Crystal, Symmetry, Theory, Volume [Å³/atom]
Zr₃SiC, Pm3̄m, GGA-PBEsol, 17